Computed values

ordered Ge$_{0.375}$Sn$_{0.375}$Si$_{0.25}$ in Cm, #8 | SevenNet-l3i5 (machine-learned potential) | isotropic shear modulus μ (Hill approximation): 23.15 GPa | Hill-averaged Young's modulus: 61.38 GPa | highest Γ-point phonon frequency of the simulation cell: 333.9 cm-1 | enthalpy of mixing ΔH$_{mix}$ from the Cm end members Ge$_3$Si$_5$ and Ge$_3$Sn$_5$: 54.03 meV per atom